Simulation summary

Compound & System & Method & Result \\
\hline
transition state for gas-phase ligand exchange between IrCl(CO)$_{3}$ and SiH$_{2}$Cl$_{2}$ to give IrH(CO)$_{3}$ and SiHCl$_{3}$ & S = 0 pathway, step 1 of 2 & ωB97X-D3(BJ) & d(Ir–Cl) for the bond broken by the reaction 2.37 Å; Mayer bond order of the reaction's scissile Ir–Cl bond 0.71; d(Si–H) for the bond broken by the reaction 1.54 Å; Mayer bond order of the reaction's scissile Si–H bond 0.81; Ir-H bond distance (bond that forms during the reaction) 1.88 Å; Mayer bond order of the Ir–H bond formed in the reaction 0.14 \\
gas-phase protolytic ligand exchange between IrCl3 and CH3CH(CH3)OH forming Ir(CH3CH(CH3)O)Cl2 and HCl & - & ωB97X-D3(BJ) & length of the reacting Ir–Cl bond in the first reactant 2.18 Å; Ir-Cl Mayer BO (reacting bond, reactant 1) 1.14; Hirshfeld atomic charge on iridium in reactant 1 0.28 e; reacting H-O bond distance in reactant 2 0.96 Å; Mayer's bond order for the reacting hydrogen-oxygen bond in the second-listed reactant 0.98 \\